Calculated properties

| Formula | Symmetry | Case | Functional | Remark | Result |
|---|---|---|---|---|---|
| surface step Ta(N(CH₃)₂)4(NH₃)* → Ta(N(CH₃)₂)4(NH₂)* + H* on the N-terminated ε-TaN(101̄1) surface | - | - | rev-vdW-DF2 | this method puts whole depositions too far uphill | ΔE of reaction with adsorbates at infinite separation -1.63 eV |
| single Pt adatom at an A step (with a square microfacet) of Rh(111) | - | - | transition-state theory on RPBE with PBEsol's prefactor | the same calculation in r2SCAN+rVV10 missed its lab check on barriers; the prefactor is assumed, and may be tenfold off | push-out rate per path for descending the step at 25 °C 9400 s⁻¹; push-out rate per path for descending the step at 100 °C 420000 s⁻¹; push-out rate per path for descending the step at 250 °C 3.1e+07 s⁻¹; push-out rate per path for descending the step at 400 °C 3.5e+08 s⁻¹ |
| PtAl | P213 | free-standing 1.22 nm thick (100) film, 10 atomic layers, both faces Al/Pt-terminated and cut 0.92 Å above the next Al/Pt layer, with 4.2 H atoms/nm² adsorbed in an ordered layer on the top face, 300 K, current along the less conductive in-plane <100> axis | PBEsol + non-self-consistent spin-orbit coupling on rescaled r²SCAN geometries | not checked against measurements | ballistic conductance per unit width 4.07 G₀/nm; area-normalized ballistic conductance 0.259 ×10¹⁵ S/m²; ballistic conductance per unit area normalised by its bulk value 1.31; σ/σ_bulk (same constant τ) 1.13; ballistic conductance normalized to the clean-film value in the same crystallographic direction 0.874 |
| clean Pt(111) single-crystal surface | - | ordered monolayer of the alcohol C18H38O (R-OH → RO* + ½ H2, R = octadecyl) | BEEF-vdW on rev-vdW-DF2 geometries | not checked against measurements; a small difference, which magnifies errors | differential reaction energy per molecule from 3.75 to 4.28 molecules/nm² (negative = favorable) 0.0 eV; differential reaction energy per molecule from 4.28 to 5.00 molecules/nm² (negative = favorable) 1.8 eV |
| elementary step SiIN(C(CH₃)(NCH(CH₃)₂))(CH(CH₃)₂)(ads) → SiN(C(CH₃)(NCH(CH₃)₂))(CH(CH₃)₂)(ads) + I(ads) on NiSi(010) with Ni/Si termination, indexed with axes b < a < c | - | - | rev-vdW-DF2 | this method missed its lab check | transition-state energy relative to the adsorbed reactant 0.12 eV |
| RuTi | No. 221 | (100) cleavage, for a stepped cleave in a cell measuring 3.07 by 6.13 Å | RPBE on rescaled r²SCAN geometries | not checked against measurements | relaxed W_sep (two-surface total, lowest-energy r2SCAN geometry found) 5.08 J m⁻² |
| hydroxylated ZnO (wurtzite) (0001), 5.6 bridging OH/nm^2 | - | reaction O-H* + O-Zn(OH)* → (O)2Zn* + H2O (condensation; following O-H* + ZnMe2 → O-ZnMe* + CH4 and then O-ZnMe* + H2O → O-Zn(OH)* + CH4; the grafted Zn is bonded to one O and one OH of the surface), surface cell area 1.08 nm² | transition-state theory on ωB97M-V//r²SCAN+rVV10 | not checked against measurements; may be largely strain; the polar slab has an unscreened field; the products lie above the transition state | log₁₀ of the first-order rate constant for barrier crossing at 100 °C, in s⁻¹ -5.5; log₁₀ of the first-order rate constant for barrier crossing at 200 °C, in s⁻¹ -1.7; log₁₀ of the first-order rate constant for barrier crossing at 300 °C, in s⁻¹ 0.7; log₁₀ of the first-order rate constant for barrier crossing at 400 °C, in s⁻¹ 2.4 |
| surface decomposition Mo(CO)* → Mo* + CO* on β-phase Mo₂N(001) terminated by both Mo and N | - | - | optB88-vdW//rev-vdW-DF2 | the same calculation in rev-vdW-DF2 missed its lab check; an earlier saddle may be higher | transition-state energy relative to the adsorbed reactant 0.28 eV |
| amorphous In-Ga-Zn oxide (In:Ga:Zn = 2:1:3) | - | Zn atom (bonded to 4 O; 2.47 Å from the defect) at interstitial H (charge +1; as a hydroxyl; nearest metals Zn at 2.3 Å, Zn at 2.5 Å, Zn at 2.5 Å, Zn at 2.6 Å and Ga at 2.8 Å) | r2SCAN | not checked against measurements; a learned potential made the glass; without the cell's charged background, about 0.2 eV higher per unit of positive charge; with the core hole its sign may differ | Zn 1s XPS binding energy shift (initial-state approximation) referenced to the mean of all Zn sites in the defect-free film -0.26 eV; initial-state Zn 1s core-level binding energy shift relative to the same atom in the defect-free structure 0.11 eV |
| intermediate of the gas-phase ligand exchange Ir(acac)(cod) + AlCl3 → Ir(cod)Cl + Al(acac)Cl2 | - | singlet, with both the old and the new bonds; acac: acetylacetonate, cod: 1,5-cyclooctadiene | PBE0-D3(BJ)//ωB97X-D3(BJ) | not checked against measurements | 298 K enthalpy referenced to the isolated reactants -141.9 kJ mol⁻¹ |
| Hf silicate Hf-O scission by OH⁻ (HfF₃-OSi(OH)₃ cluster, aqueous phase) | - | microsolvated by 3 additional H2O, c(etchant) = 1 mol/L, bond hydrolysis | r²SCAN-D4/SMD//B3LYP-D4 | this method missed its lab check; the metal has fewer neighbors than in many solids, so may react far more easily than its film; the metal may hold too few waters; ωB97M-V's barriers on metals are below measured ones; forms with a further bridge, which can be much lower, were left out | log10 of the reaction rate per bond in 1/s from the Eyring equation at 25 °C with 1 M etchant 4.6 |
| (110)-oriented tantalum with a clean surface | - | etch step CH3F(g) → CH3 (on 3 Ta) + F (on 3 Ta) (CH3F breaking its C-F bond), surface unit cell of 1.23 nm² | transition-state theory on r²SCAN+rVV10 | not checked against measurements | log10 of the rate per vacant site in s⁻¹ for barrier crossing from the gas phase, 1 Torr and 25 °C 3.9; log10 of the rate per vacant site in s⁻¹ for barrier crossing from the gas phase, 1 Torr and 250 °C 3.6; log10 of the rate per vacant site in s⁻¹ for barrier crossing from the gas phase, 1 Torr and 600 °C 3.8; log10(k/s⁻¹) from the adsorbed state at 25 °C 7.0; log10(k/s⁻¹) from the adsorbed state at 250 °C 9.7; log10(k/s⁻¹) from the adsorbed state at 600 °C 11.2 |
| zinc-blende gallium(III) arsenide | - | complex formed by the As vacancy and Ga-site B, spin state with total moment 0 μB for defect charge +1 and 1 μB for defect charge 0, metastable form of the defect at charge 0 | r²SCAN + one-dimensional multiphonon theory with HSE06 coupling | other routes probably dominate; such values missed their lab check badly, and real capture can be far faster | electron-capture cross section of the +1 charge state at 300 K, direct multiphonon process 6.3e-14 cm² |
| OH-terminated amorphous InGaZnO₄ (6.9 OH nm⁻²) | - | C atom (in C4H12N2Sn; bonded to 3 H and N; one of 4 alike) of the adsorbed product of the step O-H* + O-Sn(NMe2)3* → (O)2Sn(NMe2)2* + HNMe2 (earlier: Sn(NMe2)4 binds at O-H and loses NMe2 as HNMe2), surface coverage 0.86 nm⁻² | PBEsol ΔSCF on r²SCAN+rVV10 geometries | not checked against measurements; one small patch, and a learned potential made the glass; the surface is metastable, as it has a lower form; the product may have lower forms | C 1s core-level shift relative to C bonded to 3 H and N in gas-phase Sn(NMe2)4 -1.05 eV |
| bare α-quartz SiO₂(0001) reconstructed into surface Si–O–Si bridges | - | etch step (*O)3SiF + HF(g) + H2O(g) → (*O)2SiF2 + *OH + H2O(g) (HF breaking the Si-O back bond, with H2O as the proton's relay; once the site has reacted with 1 HF), 1.44 nm² supercell | HSE06-D3(BJ)//r²SCAN+rVV10 | one edge is a state of the slab's back | theoretical initial thin-slab band gap including surface states 7.43 eV; highest occupied level of the slab relative to the vacuum level before reaction -9.56 eV; E_LUMO (slab, before reaction, vs. vacuum) -2.13 eV; theoretical electronic band gap of the thin slab model at the end of the step, including surface states, with any evolved gas removed 7.37 eV; slab HOMO energy vs. vacuum after reaction, with any gas-phase product removed -9.47 eV; E_LUMO of the reacted slab (E_vac = 0, any gas product removed) -2.10 eV |
| bare monoclinic ZrO2(-111) | - | Si atom (bonded to 3 H and N, and to O of the surface) of intact adsorbed trisilylamine, coverage 0.75 per nm² | PBEsol ΔSCF on r²SCAN+rVV10 geometries | not checked against measurements; at best metastable, as a reacted form is lower | Si 2p3/2 core-level shift (CLS) referenced to Si coordinated by 3 H and N in gas-phase SiH₃(NSi₂H₆) -1.50 eV |